optB88-vdW predicts that Ga2TiO5 (C2/c) (+1.6% uniaxial strain along [010]) has a directionally averaged hole effective mass (harmonic mean) of 1.066 m0, an E_strained − E_unstrained of 1.758 meV/atom and a σ_uniaxial (tensile > 0) of 3.343 GPa.

DFT-PBEsol gives lutetium niobate (P21) (remark: doubtful) a directionally averaged hole effective mass (harmonic mean) of 2.138 m0.

DFT (LDA) gives PbCdSe2 (R3m) a directionally averaged hole effective mass (harmonic mean) of 0.684 m0.

DFT (LDA) predicts that alpha-Bi2SeO5 (Aem2) has a directionally averaged hole effective mass (harmonic mean) of 1.890 m0.

DFT-PBEsol gives a sheet of SnZnTe2 (+3% biaxial strain in its plane) a directionally averaged hole effective mass (harmonic mean) of 0.696 m0, an E_strained − E_unstrained of 12.57 meV/atom and a mean in-plane 2D stress (positive = tensile) of 1.731 N/m.

DFT (LDA) predicts that Cs2Cd2Sb2SeS5 (Cm) has a directionally averaged hole effective mass (harmonic mean) of 0.611 m0.

DFT-PBE predicts that α-NaOH (Cmcm) (+3.6% shear strain between [100] and [010]) (remark: doubtful) has a directionally averaged hole effective mass (harmonic mean) of 1.435 m0.

GFN1-xTB (tight binding) gives Ti3SiO8 (P2/m) (-1.2% biaxial strain in the (001) plane) a directionally averaged hole effective mass (harmonic mean) of 0.983 m0, an E_strained − E_unstrained of 2.710 meV/atom and a mean in-plane stress σ∥ (positive = tensile) of -4.057 GPa.

DFT (LDA) gives magnesium hafnate (Cm) (on the lattice of CdHfO3) (remark: doubtful) a directionally averaged hole effective mass (harmonic mean) of 1.317 m0.

RPBE predicts that LuAlSe3 (C2/m) has a directionally averaged hole effective mass (harmonic mean) of 0.372 m0.

DFT-PBE predicts that AlInGa2O6 (P-3m1) has a directionally averaged hole effective mass (harmonic mean) of 1.620 m0.

TASK gives ordered GeS0.5Se0.5 (Pmn21) (+2.4% biaxial strain in the (010) plane, other dimensions held) (remark: doubtful) a directionally averaged hole effective mass (harmonic mean) of 0.445 m0.

GLLB-SC gives TlCl (Cmcm) (+1% biaxial strain in the (100) plane, other dimensions held) a directionally averaged hole effective mass (harmonic mean) of 0.550 m0. Experimentally, unstrained TlCl (Pm-3m) has a hole mass of 0.98 m_e (along perpendicular to [100], polaron mass, X point, perpendicular to 100, cyclotron resonance).

DFT-PBE gives BaAl2SnO6 (R32) (remark: doubtful) a directionally averaged hole effective mass (harmonic mean) of 1.021 m0.

DFT-r2SCAN gives YSc2Al2N5 (R-3m) a directionally averaged hole effective mass (harmonic mean) of 0.451 m0.

DFT-PBEsol predicts that ordered Mg0.25Zn0.75S0.5Se0.5 (P3m1) has a directionally averaged hole effective mass (harmonic mean) of 0.331 m0.

DFT-PBEsol predicts that HgPbSSe (Pmm2) (remark: doubtful: the gap is so narrow that the bands may be inverted) has a directionally averaged hole effective mass (harmonic mean) of 0.871 m0.

GLLB-SC gives YScGaN3 (Imm2) (at 15 GPa) a directionally averaged hole effective mass (harmonic mean) of 0.568 m0.

DFT-PBEsol gives In2ScLaO6 (P-6m2) a directionally averaged hole effective mass (harmonic mean) of 0.898 m0, a Hill-averaged shear modulus GH of 22.91 GPa, an E_Hill of 64.97 GPa, an elastic stiffness coefficient c11 of 187.8 GPa and an elastic stiffness coefficient c12 of 171.3 GPa.

DFT (LDA) predicts that ordered Sn0.75Si0.25O2 (Cmmm) (at 20 GPa) has a directionally averaged hole effective mass (harmonic mean) of 1.440 m0.

mBJ predicts that Cd3Mg4O7 (Imm2) (+1% uniaxial strain along [010]) has a directionally averaged hole effective mass (harmonic mean) of 1.857 m0.

WC gives ordered Sc0.5In0.5N (C2/m) (+1.6% biaxial strain in the (001) plane) a directionally averaged hole effective mass (harmonic mean) of 0.546 m0.

DFT (LDA) gives Mg2TiGeO6 (R3) (+0.5% uniaxial strain along [0001]) a directionally averaged hole effective mass (harmonic mean) of 1.524 m0, an E_strained − E_unstrained of 0.132 meV/atom and a σ_uniaxial (tensile > 0) of 1.251 GPa.

DFT-PBEsol predicts that tetragonal zirconia (remark: doubtful) has a directionally averaged hole effective mass (harmonic mean) of 1.570 m0.

PBE+D3(BJ) predicts that AgH4AsO4 (P2/m) has a directionally averaged hole effective mass (harmonic mean) of 1.394 m0.

PW91 predicts that a sheet of gallium selenide (remark: doubtful) has a directionally averaged hole effective mass (harmonic mean) of 3.688 m0.

DFT-PBE predicts that AlB3N4 (R3m) (remark: doubtful) has a directionally averaged hole effective mass (harmonic mean) of 0.907 m0.

DFT (LDA) gives ordered GeSe0.75Te0.25 (Pm) a directionally averaged hole effective mass (harmonic mean) of 0.344 m0.

rev-vdW-DF2 predicts that ordered W0.25Mo0.75Te2 (Pmm2) (+2% uniaxial strain along [001], other dimensions held) (remark: doubtful) has a directionally averaged hole effective mass (harmonic mean) of 1.406 m0 and an E_strained − E_unstrained of 3.717 meV/atom.

GFN1-xTB (tight binding) predicts that Cu3BrI2 (Cm) (Cm order) has a directionally averaged hole effective mass (harmonic mean) of 1.044 m0, a Hill-averaged shear modulus GH of 15.55 GPa, an E_Hill of 42.40 GPa, a highest Γ-point phonon frequency of the simulation cell of 196.2 cm^-1 and an energy relative to the ordered Imm2 structure of 4.007 meV/atom.

r²SCAN+rVV10 predicts that ordered Mo0.25W0.75S2 (Imm2) (-1% biaxial strain in the (010) plane) has a directionally averaged hole effective mass (harmonic mean) of 0.736 m0, an E_strained − E_unstrained of 3.638 meV/atom and a mean in-plane stress σ∥ (positive = tensile) of -3.181 GPa.

DFT-PBE predicts that sodium bismuth titanate (C2/m) (+2% biaxial strain in the (100) plane) (remark: doubtful) has a directionally averaged hole effective mass (harmonic mean) of 1.161 m0.